Task: estimate the r²SCAN+rVV10 result for rhombohedral Y8CN3 (No. 166).
Answer: ρλ along the worst axis 419 ×10⁻¹⁶ Ω m²

Q: What does r²SCAN give for NaCeIrH6 (F-43m)?
A: The electronic density of states N(E_F) with SO coupling is 0.39 per eV per atom.

Q: What does r²SCAN give for monoclinic RbPN2 (No. 15)?
A: The conduction-band density-of-states effective mass is 0.45 m_e, the effective conduction band density of states (300 K) is 7.6e+18 per cm³, the CB1–CB2 separation is 1.88 eV, the hole effective mass m_h* is 2.1 m_e, the m_h* (DOS) is 6.1 m_e and the valence-band effective DOS at 300 K is 3.8e+20 per cm³.

Q: What does r²SCAN give for stannite-type CuZn2InS4?
A: The bulk modulus B is 76 GPa.